Calculated properties

1. La3NiO4 in No. 156: r²SCAN density ρ 6.77 g/cc, energy above the convex hull of competing phases 18 meV per atom, atomisation energy per atom 6.57 eV per atom, DOS(EF) 0.15 per eV per atom
2. ZnAt2 in No. 164: r²SCAN E_form -0.38 eV per atom
3. LiMnGe in No. 194: r²SCAN cell volume per atom 15.3 Å³/atom
4. NiPd2Zn in No. 225: r²SCAN cell volume per atom 13.4 Å³/atom
5. Mn2Cu in Fmmm, (113) surface: r²SCAN specific surface energy 1.57 J/m^2
6. PtIn2GeS5 in P21/m, no spin: r²SCAN+rVV10 cell volume per atom 21.1 Å³/atom
7. HfTi2N4 in No. 12: r²SCAN cell volume per atom 10.3 Å³/atom
8. Ag2OF in No. 55: PET-MAD, harmonic, on a structure that the potential relaxed and DFT didn't wavenumber of the lowest-lying q = 0 optical phonon computed with an ML potential (negative for an unstable mode) -6 cm-1, MLIP highest zone-center phonon frequency without the non-analytical correction 516 cm-1, MLIP-predicted frequency of the softest cell-doubling mode (negative for an unstable mode) -43 cm-1, imaginary soft-mode frequency from an ML potential (most negative value, 0 if none) -43 cm-1, maximum phonon frequency (machine-learning potential) 528 cm-1
9. BePtSe3 in No. 6: r²SCAN+rVV10 E_form -0.45 eV per atom
10. Ca2CuSnGeAs in R3m, reaction: uptake_N2: the RPA on a reaction (on r²SCAN's orbitals) RPA energy release (−ΔE) for the N2 uptake reaction 1.45 eV per molecule
11. Cu4SnO4 in No. 137: r²SCAN+rVV10 net magnetization 0.00 Bohr magnetons per atom
12. Ti3Cu3Sb4 in P-3m1: r²SCAN+rVV10 E_form -0.34 eV per atom